First-principles data

| Formula | Symmetry | System | Functional | Result |
|---|---|---|---|---|
| β-tin silicon | - | - | RPBE | average DOS within approximately ±0.2 eV of the Fermi level 0.351 states/eV per atom; average Fermi velocity 12.58 10⁵ m/s |
| FePtPdNi | Pmmm | -1.2% (010) biaxial strain | BLYP | net spin moment 1.1 μB/atom |
| Ba₂TiPbO₆ | Fm3̄m | - | MACE-MPA-0 (machine-learned potential) | lowest ω_opt(Γ) (< 0 if imaginary) 47.33 cm⁻¹ |
| GaAl₂P₂As | P3m1 | - | GW (G0W0@PBE) | calculated band gap 1.8 eV |
| InAl₂As₃ | I4̄m2 | in the unit cell of InAl₂Sb₃ | DFT-HSE06 | calculated band gap 0.2 eV |
| HfSn₂GeO₈ | Pmmm | - | MACE-MPA-0 (machine-learned potential) | V/N 12 Å³/atom |
| WMoO₆ | P4cc | -0.75% (001) biaxial strain | DFT-PBEsol | strain-induced change in total energy 0.972 meV/atom; avg. in-plane stress (+ = tension) -1.186 GPa |
| titanium monosilicide | Cmmm | - | DFT-PBE | average DOS within approximately ±0.2 eV of the Fermi level 0.595 states/eV per atom |
| VMoP2 | P3m1 | - | DFT-PBE | average DOS within approximately ±0.2 eV of the Fermi level 0.557 states/eV per atom |
| Si2Mo2CN | Cmmm | - | PW91 | average DOS within approximately ±0.2 eV of the Fermi level 0.555 states/eV per atom |
| SiGe | P3m1 | - | PBE0 | calculated minimum direct energy gap 2.175 eV |
| CsCd₄P₃ | R3̄m | - | DFT-r2SCAN | elastic stiffness c13 22.05 GPa; elastic stiffness c33 66.87 GPa; elastic stiffness c44 20.45 GPa; isotropic Poisson ratio (VRH) 0.269; longitudinal sound speed in the polycrystalline material 3.789 km/s; transverse elastic wave velocity in the polycrystal 2.129 km/s |